First-principles data

rev-vdW-DF2 gives Ta(N(CH3)2)(ads) on TaSi2(10-12) with outermost Si layer a minimum bond length from adsorbed-species tantalum to surface silicon of 2.57 Å, a shortest bond between an Ta atom of the adsorbate and an Ta atom of the surface of 3.16 Å, an intramolecular Ta–N bond length of the adsorbed species of 1.99 Å and a maximum C–N bond distance in the adsorbate of 1.46 Å.